{"compound": "rhombohedral ScAlO3 (scandium aluminum oxide)", "space_group": "R3c, #161", "system": "biaxially strained by +2% in the (0001) plane", "method": "GGA-PBE", "harmonic mean of the directional hole effective masses [m_e]": 1.006, "energy relative to the unstrained structure [meV atom⁻¹]": 10.80, "mean in-plane normal stress in the tension-positive convention [GPa]": 8.712}